Q: What does HISS give for La2SnPbO2 [P4mm, No. 99]?
A: The LaSnO–LaPbO mixing energy (P4/nmm endmembers as reference) is 2.726 meV atom⁻¹.